{"compound": "a parallel bilayer of HfS2 on H-MoTe2 midway between AbA BcA and AbA CaB stacking", "system": "sites lettered from the bottom, anions in capitals, strained to a common lattice", "method": "DFT-LDA", "remark": "not checked against measurements; rough, as the gap is nearly or fully closed", "total energy relative to the AbA BcA stacking configuration [meV per unit cell]": 38.39, "interlayer distance between facing atomic planes [Å]": 3.193, "potential step ΔV (upper minus lower vacuum) [mV]": -354.1}
{"compound": "parallel bilayer of MgCl2 on H-MoTe2 in AbA CaB stacking", "system": "stacking written from the bottom layer up, anion sites capitalized, lattice mismatch fully accommodated by strain", "method": "DFT-LDA", "remark": "not checked against measurements", "total energy relative to the AbA BcA stacking configuration [meV per unit cell]": 10.56, "interlayer distance between facing atomic planes [Å]": 3.381, "potential step ΔV (upper minus lower vacuum) [mV]": 179.4, "interlayer shear phonon frequency with the layers treated as rigid [1/cm]": 13.3, "rigid-layer compressional mode frequency [1/cm]": 31.3}